Computed values

When HfS2 in space group P-3m1 doped to 1.7×10²¹ cm⁻³ with V on the Hf sublattice (11.1% of sites) (bulk layered compound, periodic impurities in the neutral charge state, lattice vectors from r2SCAN+rVV10 before doping, SOC off) is calculated with HSE06 on r2SCAN+rVV10 geometries (remark: not checked against measurements), the mean energy of the majority-spin V d level in the valence band above the valence band edge is -0.63 eV, the bottom of the majority-spin V d level in the valence band (above the valence band edge) is -0.72 eV, the upper bound of the majority-spin V d resonance in the valence band relative to the VBM is -0.60 eV, the occupation of the majority-spin V d level in the valence band is 100 % and the share on V of the majority-spin V d level in the valence band is 35 %.